At the vdW-DF2 level, Lu2Ge2O7 [C2/m] shows a mean electron effective mass of 0.40 m_e.

According to DFT-LDA, orthorhombic InAsS3 [Immm] has a mean electron effective mass of 1.00 m_e.

At the GGA-PBEsol level, orthorhombic MgGePAs [I2_12_12_1] (remark: doubtful) shows a mean electron effective mass of 0.15 m_e.

At the r²SCAN level, monoclinic ordered LiSr0.5Ca0.5MgSiN3 [C2] shows a mean electron effective mass of 0.99 m_e.